{"formula": "CsLiSnBr4Cl2", "sg": "C2, No. 5", "case": "-1% (001) biaxial strain", "xc": "SG4", "E_strain [meV per atom]": 0.547, "average in-plane normal stress (+ tensile, − compressive) [GPa]": -0.210}
{"formula": "delafossite LaCuO2", "sg": "R-3m, No. 166", "case": "-2.4% (0001) biaxial strain", "xc": "rev-vdW-DF2", "E_strain [meV per atom]": 11.66, "average in-plane normal stress (+ tensile, − compressive) [GPa]": -4.197}
{"formula": "wurtzite AlN", "sg": "P63mc", "case": "-2.4% biaxial strain in the (11-20) plane", "xc": "rMS-RPBEl", "E_strain [meV per atom]": 15.40, "average in-plane normal stress (+ tensile, − compressive) [GPa]": -9.344}
{"formula": "HfSiC2", "sg": "Pmc2_1, No. 26", "case": "-1.2% (001) biaxial strain", "xc": "r²SCAN", "E_strain [meV per atom]": 3.780, "average in-plane normal stress (+ tensile, − compressive) [GPa]": -3.906}